First-principles data

DFT (r2SCAN) run on Tl2Hg(SeO3)2 (R-3m) finished: field gradient Vzz (Tl) = -0.022 ×10²¹ V/m², field gradient Vzz (Hg) = -5.76 ×10²¹ V/m², field gradient's asymmetry (Hg) = 0.00, quadrupole coupling size (Hg) = 53.9 MHz, highest NQR line (Hg) = 27.0 MHz
r2SCAN + spin-orbit coupling run on CaCoZnP (P4/nmm) finished: orbital moments (spins along c, Co) = 0.004 μB, orbital moments (spins along a, Co) = 0.003 μB
DFT (r2SCAN) run on Ca2BiIrO6 (R-3), 193Ir Mössbauer spectrum finished: quadrupole splitting (Ir) = -4.72 mm/s, field gradient Vzz (Ir) = -30.6 ×10²¹ V/m², field gradient's asymmetry (Ir) = 0.00
hybrid DFT (HSE06) run on stannite-type Cu2CdSnTe4, Sb_Sn finished: transition level above valence band (+1/0) = 0.34 eV, transition level below conduction band (+1/0) = 0.37 eV
DD-RSH-CAM run on Mg6TiO8 (Fm-3m, no. 225), Li_Mg (remark: further charges may be stable) finished: transition level above valence band (+1/0) = 1.49 eV, transition level below conduction band (+1/0) = 6.26 eV
r2SCAN+U run on Ni(VO)2(PO4)2·4H2O (I4/m, no. 87), 300 K finished: four phonon percent of heat carrying phonons scattering = 10, tunnelling percent of conductivity = 8
r2SCAN+rVV10 run on C10H15NO (P21) finished: mean Bader charge (C) = 0.14 e
r2SCAN+rVV10 run on La6RhBr10 (P-1, no. 2) finished: formation energy = -1.9 eV per atom